Within RPBE//rev-vdW-DF2, RuF₃* → RuF₂* + F* on Al/Ru-terminated RuAl(110) (remark: further bonds break past the saddle) is found to have a transition-state energy relative to the adsorbed reactant of 0.50 eV.
Within optB88-vdW//rev-vdW-DF2, the elementary step CH3CH2I* → CH2CH2I* + H* on F-covered Mo(110) with 10.7 preadsorbed F atoms per nm² (1.12 nm² cell) (remark: the same calculation in rev-vdW-DF2 missed its lab check on clean surfaces' barriers; the layer has a lower arrangement that the search missed; the barrier may be too high, as the path starts above the reactants' lowest state; the layer rearranges into a higher form than its reference, and a lower one may exist; any barrier to entering the layer is left out) is found to have an ETS − E(gas-phase reactant) of -0.02 eV.